Computed values

## AuNi₂Pd₂ (No. 47), 1/1 SL
r2SCAN results
total magnetic moment per atom: 0.45 μB/atom

## CN₂Ti₆ (No. 162)
HISS results
remark: doubtful
total magnetic moment per atom: 0.20 μB/atom

## MnO₂SSeSr₂Zn (No. 156), 1/1 SL
HSE06 results
total magnetic moment per atom: 0.62 μB/atom

## AuPdTa₅V (No. 25), 3/3 SL
r2SCAN results
total magnetic moment per atom: 0.19 μB/atom

## GdRbSSe (No. 10)
HSE06 results
total magnetic moment per atom: 1.75 μB/atom

## AlCoGe (No. 129)
PBEsol results
total magnetic moment per atom: 0.13 μB/atom

## CCrHfN (No. 119), 1/1 SL
HSE06 results
total magnetic moment per atom: 0.68 μB/atom

## CoFe₃PdPt (No. 10), 2/2 SL
r2SCAN results
total magnetic moment per atom: 1.90 μB/atom

## Co₂Os₃Ru₃Sc₄ (No. 166), 1/1 SL
optB88-vdW results
total magnetic moment per atom: 0.08 μB/atom

## TiCo (Pm-3m)
MS-PBEl results
remark: doubtful
total magnetic moment per atom: 0.44 μB/atom

## MnPtS₂Se₂ (No. 10), 4/4 SL
rev-vdW-DF2 results
total magnetic moment per atom: 0.47 μB/atom

## CaCoAuSi2 (I-4m2)
HSEsol results
total magnetic moment per atom: 0.37 μB/atom